According to r2SCAN, a neutral Pt antisite on the Pd site (14-fold site) in BaPt<sub>4</sub>Pd<sub>8</sub> in C2/m (26-atom cell) has an average outward breathing displacement of the defect's nearest neighbours of -0.002 angstrom and a displacement d<sub>max</sub> of the most displaced host atom of 0.030 angstrom.

At the HISS level, the (0001) surface of Rh2NiAl4 in R-3m (20.0 Å film) shows a DOS near E<sub>F</sub> (about ±0.2 eV) of 0.234 states/eV per atom.

According to r2SCAN, the (0 1 0) surface of AgAlS<sub>2</sub> in Pna2<sub>1</sub> (15.7 Å film) has an electron affinity (EA) of 3.74 eV.

At the HSE06 level, the (10-10) surface of Sc<sub>6</sub>RuP<sub>2</sub> in P-62m (18.5 Å film) shows a DOS near E<sub>F</sub> (about ±0.2 eV) of 0.654 states/eV per atom.

According to PBEsol, a W substitutional on Nb in SrNbIr in P4/nmm (1 in 8) has a DOS near E<sub>F</sub> (about ±0.4 eV) of 0.785 states/eV per atom.

At the M06-2X level, a Hg substitutional on Cd (site 1 of 3) in Cd<sub>6</sub>S<sub>5</sub>Se in P-4m2 (1 in 12) shows a calculated largest gap near E<sub>F</sub> of 3.985 eV and a calculated HOMO-LUMO gap of 3.985 eV.

At the r²SCAN+SOC level, the (0 0 1) surface of tetragonal LiYF<sub>4</sub> (8.0 Å film) shows an electron affinity (EA) of 1.37 eV.

According to LDA, a neutral Se-on-Hg antisite in HgGaAlS3Se in P1 (35-atom cell, from the pure elements) (remark: doubtful: it includes the strain energy of another functional's geometry) has an E<sub>form</sub> of 1.81 eV.

At the r2SCAN level, the (11-20) surface of CdSnS<sub>2</sub> in P6<sub>3</sub>mc (10.2 Å film) shows an E<sub>vac</sub> − E<sub>VBM</sub> of 5.53 eV.

At the r²SCAN+D3(BJ) level, monoclinic InSb3SeSTe4 in Pm, no. 6 shows a hole effective mass m<sub>h</sub>* harmonically averaged over directions of 0.223 m₀ and an energy of mixing ΔE<sub>mix</sub> (reference states: InSb<sub>3</sub>S<sub>2</sub>Te<sub>4</sub> and InSb<sub>3</sub>Se<sub>2</sub>Te<sub>4</sub>, both in space group Pm) of 1.874 meV per atom.

At the HSE12s level, the (0 1 0) surface of Pb<sub>4</sub>CdS<sub>5</sub> in Immm (11.7 Å film) shows an E<sub>vac</sub> − E<sub>VBM</sub> of 4.68 eV.

According to HSE06, a neutral I antisite on the Te site in K<sub>2</sub>TeBr<sub>4</sub>I<sub>2</sub> in C2/m (36-atom cell, from the pure elements) (remark: doubtful: it includes the strain energy of another functional's geometry) has an E<sub>form</sub> of 2.76 eV.